Calculated properties

crystal; symmetry; theory; density of states within about 0.2 eV of the Fermi level [states/eV per atom]; spin polarisation near the Fermi level [%]; largest spin moment on one atom [μB]
YFe2Sn2; I4/mmm; LDA; 0.894; -34.22; 2.448